At the PW91 level, thiospinel Sc₂MnS₄ (+1.6% uniaxial strain parallel to [001]) shows a net spin moment of 0.71 μ_B/atom.